Crystal & Space group & Functional & Result \\
\hline
YRh2Zn4 & P42/mnm & r²SCAN & plasma frequency 4.98 eV; rms Fermi velocity 5.93 ×10⁵ m/s; resistivity times mean free path 13.2 ×10⁻¹⁶ Ω m²; lowest plasma frequency 4.39 eV; highest plasma frequency 5.97 eV; resistivity times mean free path along best axis 8.62 ×10⁻¹⁶ Ω m² \\
PrZn$_{2}$ & No. 74 & r²SCAN & plasma frequency 3.78 eV; rms Fermi velocity 3.77 ×10⁵ m/s; resistivity times mean free path 14.3 ×10⁻¹⁶ Ω m²; lowest plasma frequency 3.62 eV; highest plasma frequency 3.96 eV; resistivity times mean free path along best axis 13.8 ×10⁻¹⁶ Ω m² \\
Ta$_{2}$NbV & No. 123 & r²SCAN & plasma frequency 5.27 eV; rms Fermi velocity 3.85 ×10⁵ m/s; resistivity times mean free path 7.45 ×10⁻¹⁶ Ω m²; lowest plasma frequency 4.52 eV; highest plasma frequency 5.61 eV; resistivity times mean free path along best axis 6.60 ×10⁻¹⁶ Ω m² \\
Y$_{2}$Ag$_{3}$Si & No. 69 & r²SCAN & plasma frequency 3.24 eV; rms Fermi velocity 3.82 ×10⁵ m/s; resistivity times mean free path 20.6 ×10⁻¹⁶ Ω m²; lowest plasma frequency 2.58 eV; highest plasma frequency 3.56 eV; resistivity times mean free path along best axis 17.5 ×10⁻¹⁶ Ω m² \\
antiperovskite Sc$_{3}$AlC & - & r²SCAN & plasma frequency 0.88 eV; rms Fermi velocity 2.45 ×10⁵ m/s; resistivity times mean free path 163 ×10⁻¹⁶ Ω m² \\
Y$_{5}$Co$_{4}$Si$_{10}$ & No. 127 & r²SCAN & plasma frequency 2.92 eV; rms Fermi velocity 3.57 ×10⁵ m/s; resistivity times mean free path 22.3 ×10⁻¹⁶ Ω m²; lowest plasma frequency 1.78 eV; highest plasma frequency 4.39 eV; resistivity times mean free path along best axis 10.8 ×10⁻¹⁶ Ω m² \\
Mg2Ir5AlB2 & P4/mbm & r²SCAN & plasma frequency 4.63 eV; rms Fermi velocity 6.35 ×10⁵ m/s; resistivity times mean free path 15.8 ×10⁻¹⁶ Ω m²; lowest plasma frequency 3.67 eV; highest plasma frequency 6.11 eV; resistivity times mean free path along best axis 9.49 ×10⁻¹⁶ Ω m² \\
Sr$_{2}$Pd$_{4}$AgGa$_{3}$ & No. 115 & r²SCAN & plasma frequency 4.71 eV; rms Fermi velocity 6.08 ×10⁵ m/s; resistivity times mean free path 14.1 ×10⁻¹⁶ Ω m²; lowest plasma frequency 3.67 eV; highest plasma frequency 5.15 eV; resistivity times mean free path along best axis 11.7 ×10⁻¹⁶ Ω m² \\
SrAu$_{3}$In$_{3}$ & No. 59 & r²SCAN & plasma frequency 4.67 eV; rms Fermi velocity 7.77 ×10⁵ m/s; resistivity times mean free path 18.7 ×10⁻¹⁶ Ω m²; lowest plasma frequency 4.14 eV; highest plasma frequency 5.36 eV; resistivity times mean free path along best axis 14.2 ×10⁻¹⁶ Ω m² \\
Na$_{3}$Pt$_{4}$Ge$_{4}$ & No. 217 & r²SCAN & plasma frequency 3.61 eV; rms Fermi velocity 6.34 ×10⁵ m/s; resistivity times mean free path 25.2 ×10⁻¹⁶ Ω m² \\
Mg$_{8}$AgSn$_{2}$ & No. 12 & r²SCAN & plasma frequency 4.41 eV; rms Fermi velocity 7.14 ×10⁵ m/s; resistivity times mean free path 19.6 ×10⁻¹⁶ Ω m²; lowest plasma frequency 4.37 eV; highest plasma frequency 4.46 eV; resistivity times mean free path along best axis 18.8 ×10⁻¹⁶ Ω m² \\
Sr$_{2}$AgSb & No. 38 & r2SCAN+rVV10 & plasma frequency 0.57 eV; rms Fermi velocity 1.96 ×10⁵ m/s; resistivity times mean free path 326 ×10⁻¹⁶ Ω m²; lowest plasma frequency 0.46 eV; highest plasma frequency 0.69 eV; resistivity times mean free path along best axis 245 ×10⁻¹⁶ Ω m² \\
VW$_{2}$Mo & No. 216 & r²SCAN & plasma frequency 6.99 eV; rms Fermi velocity 8.23 ×10⁵ m/s; resistivity times mean free path 8.91 ×10⁻¹⁶ Ω m² \\
SrIrGa & No. 187 & r²SCAN & plasma frequency 4.50 eV; rms Fermi velocity 6.84 ×10⁵ m/s; resistivity times mean free path 17.4 ×10⁻¹⁶ Ω m²; lowest plasma frequency 3.01 eV; highest plasma frequency 5.08 eV; resistivity times mean free path along best axis 14.6 ×10⁻¹⁶ Ω m² \\
Y2NiAl3 & P63/mmc & r²SCAN & plasma frequency 3.39 eV; rms Fermi velocity 3.35 ×10⁵ m/s; resistivity times mean free path 15.2 ×10⁻¹⁶ Ω m²; lowest plasma frequency 3.12 eV; highest plasma frequency 3.89 eV; resistivity times mean free path along best axis 11.4 ×10⁻¹⁶ Ω m² \\
Rb2ScPaSe4 & P2/m & r2SCAN+rVV10 & plasma frequency 1.06 eV; rms Fermi velocity 1.88 ×10⁵ m/s; resistivity times mean free path 84.8 ×10⁻¹⁶ Ω m²; lowest plasma frequency 0.13 eV; highest plasma frequency 1.52 eV; resistivity times mean free path along best axis 44.7 ×10⁻¹⁶ Ω m² \\
Ba$_{2}$RuZnN & No. 123 & r2SCAN+rVV10 & plasma frequency 4.46 eV; rms Fermi velocity 6.16 ×10⁵ m/s; resistivity times mean free path 15.7 ×10⁻¹⁶ Ω m²; lowest plasma frequency 3.63 eV; highest plasma frequency 5.78 eV; resistivity times mean free path along best axis 10.3 ×10⁻¹⁶ Ω m² \\
Y$_{3}$Sc$_{4}$Se$_{8}$ & No. 12 & r²SCAN & plasma frequency 3.89 eV; rms Fermi velocity 5.39 ×10⁵ m/s; resistivity times mean free path 18.9 ×10⁻¹⁶ Ω m²; lowest plasma frequency 3.83 eV; highest plasma frequency 3.94 eV; resistivity times mean free path along best axis 18.4 ×10⁻¹⁶ Ω m² \\
Sc$_{3}$Pd$_{5}$Ag & No. 193 & r²SCAN & plasma frequency 4.68 eV; rms Fermi velocity 5.50 ×10⁵ m/s; resistivity times mean free path 13.0 ×10⁻¹⁶ Ω m²; lowest plasma frequency 4.57 eV; highest plasma frequency 4.88 eV; resistivity times mean free path along best axis 12.1 ×10⁻¹⁶ Ω m² \\
Pa8ZrS17 & C2/m & r²SCAN & plasma frequency 0.70 eV; rms Fermi velocity 0.81 ×10⁵ m/s; resistivity times mean free path 87.0 ×10⁻¹⁶ Ω m²; lowest plasma frequency 0.57 eV; highest plasma frequency 0.79 eV; resistivity times mean free path along best axis 74.1 ×10⁻¹⁶ Ω m² \\
NiFeIrO$_{6}$ & No. 163 & r2SCAN+U & plasma frequency 1.60 eV; rms Fermi velocity 1.69 ×10⁵ m/s; resistivity times mean free path 33.6 ×10⁻¹⁶ Ω m²; lowest plasma frequency 1.60 eV; highest plasma frequency 1.61 eV; resistivity times mean free path along best axis 32.8 ×10⁻¹⁶ Ω m² \\
TiNi$_{6}$In & No. 187 & r²SCAN & plasma frequency 2.38 eV; rms Fermi velocity 1.94 ×10⁵ m/s; resistivity times mean free path 19.1 ×10⁻¹⁶ Ω m²; lowest plasma frequency 1.98 eV; highest plasma frequency 3.03 eV; resistivity times mean free path along best axis 11.1 ×10⁻¹⁶ Ω m² \\
HfNb4Sb4 & I4/m & r²SCAN & plasma frequency 2.67 eV; rms Fermi velocity 3.67 ×10⁵ m/s; resistivity times mean free path 26.9 ×10⁻¹⁶ Ω m²; lowest plasma frequency 2.09 eV; highest plasma frequency 3.55 eV; resistivity times mean free path along best axis 16.3 ×10⁻¹⁶ Ω m² \\
ScHfNb & No. 129 & r²SCAN & plasma frequency 4.06 eV; rms Fermi velocity 3.81 ×10⁵ m/s; resistivity times mean free path 11.8 ×10⁻¹⁶ Ω m²; lowest plasma frequency 1.95 eV; highest plasma frequency 4.78 eV; resistivity times mean free path along best axis 8.61 ×10⁻¹⁶ Ω m² \\